DFT results

crystal	method	remark	result
the gas-phase dissociative electron attachment e⁻ + Co(SiH3)(CO)2 → Co(CO)2⁻ + SiH3	B2GP-PLYP-D3(BJ)//ωB97X-D3(BJ)	not checked against measurements; a ground state's spin is unsure	thermochemical onset at 0 K 1.48 eV
substitutional Cu at a site 1.5 Å below the W(100) surface	RPBE on rescaled rev-vdW-DF2 geometries	the same calculation in rev-vdW-DF2 missed its lab check on pure metals	Cu-for-W substitution energy vs. solid copper and tungsten 1.45 eV; segregation energy ΔE_seg referenced to a like site 4.6 Å beneath the surface (negative values favour this site) -0.18 eV